SrCu2Sn (P63/mmc), (11-20) surface, 8.8 Å film by GGA-PBEsol -> density of states within about 0.2 eV of the Fermi energy 0.455 states/eV per atom
Ti4RuAg (P4/mmm) by GGA-PBEsol -> c33 186.4 GPa, c44 87.25 GPa, polycrystalline Poisson's ratio ν (Hill average) 0.283, speed of sound (longitudinal, polycrystalline) 5.913 km/s, polycrystalline shear wave velocity 3.251 km/s, θD from elastic constants 430.1 K
ordered Zn0.5Cd0.5Te (R3m), In atom occupying a Zn lattice site (In_Zn), 1 of 7 replaced by vdW-DF-cx (remark: doubtful: it includes the strain energy of another functional's geometry) -> substitutional energy 0.51 eV
BeZnGe2As4 (I-4), (100) surface, 11.0 Å film by HSE -> theoretical lowest direct bandgap 1.435 eV
Ti3Ba2Se8 (C2/m), (110) surface, d_slab = 13.2 Å by MACE-MPA-0 (machine-learned potential) -> E_surf 0.16 J m⁻²
ReVW2S8 (Pmm2) by HSE06+D3(BJ) -> theoretical maximum gap around the Fermi energy 0.991 eV, theoretical HOMO-LUMO gap 0.991 eV
Hg3S2Se (P3m1), (11-20) surface, d_slab = 8.4 Å by HSEsol+SOC (remark: doubtful: the cells may differ in a second way, such as a distortion that only some of them made, so their differences needn't come from the stated change) -> theoretical lowest direct bandgap 1.387 eV
Ga3Al2N2P3 (Cm), neutral Ga vacancy (site 2 of 3), 30-atom cell by AM05 (remark: doubtful) -> total magnetization of the cell 0.301 μ_B, maximum site-projected spin moment 0.061 μ_B
Al2GaSb3 (Cc), (010) surface, d_slab = 13.0 Å by HISS+SOC -> theoretical lowest direct bandgap 1.703 eV
Mo2WTaSe8 (P-6m2), Cr atom occupying a Mo lattice site (Cr_Mo), 1 of 6 replaced by LAK -> density of states within about 0.4 eV of the Fermi energy 0.199 states/eV per atom
RuV7 (I4/mmm) by GGA-PBEsol -> formation enthalpy -0.18 eV/atom
LaSc5Rh4 (P4/mmm), neutral Rh vacancy (site 1 of 2), 40-atom cell, from the pure elements by r²SCAN -> E_f 2.60 eV
Ni2PdSn4 (C2/m) by HISS -> theoretical energy gap 0.00 eV
BeZn3Te4 (P-43m), Se substituting for Te, 1 in 16 by SCAN+rVV10 (remark: doubtful: it includes the strain energy of another functional's geometry) -> substitutional energy -0.55 eV
Rh2La (P6_3/mmc), (10-10) surface, d_slab = 13.9 Å by r²SCAN -> avg. NN distance rNN 2.798 Å, film thickness measured between the outermost atomic centers 12.56 Å, shortest interatomic contact 2.598 Å
HfSnPtSe6 (Cm) by r2SCAN+D3(BJ) (remark: doubtful) -> me* 1.02 mₑ
NbMo3S7Se (Cm), neutral S vacancy (site 2 of 7), 24-atom cell, from the pure elements by MACE-MPA-0 (machine-learned potential) (remark: doubtful: it includes the strain energy of another functional's geometry) -> E_f 2.47 eV
Mn3BaAs3 (P6_3/m), (10-10) surface, d_slab = 15.0 Å by HSE -> density of states within about 0.2 eV of the Fermi energy 0.320 states/eV per atom, spin polarization ratio near the Fermi energy -6.88 %
ReSeTe (P-1), sheet, 2 layers by MACE-MPA-0+D3(BJ) (machine-learned potential) -> cleavage energy 0.66 J m⁻²
antifluorite Rb2O (Fm-3m), (110) surface, d_slab = 14.2 Å by HISS -> ionization potential 3.05 eV
FePd3 (R-3m) by r2SCAN+rVV10 -> theoretical energy gap 0.00 eV [expt.: FePd3 (Pm-3m): band gap = 0 eV (a metal, no gap)]
Ta2Na2SeS3 (P3m1) by GGA-PBEsol -> bulk modulus K 82 GPa
SnPb3S3Se (R3m), (11-20) surface, d_slab = 10.4 Å by HSE -> avg. NN distance rNN 2.669 Å, film thickness measured between the outermost atomic centers 8.557 Å, shortest interatomic contact 2.427 Å
BiInTi4N2 (P-6m2) by HSE -> density of states within about 0.4 eV of the Fermi energy 0.469 states/eV per atom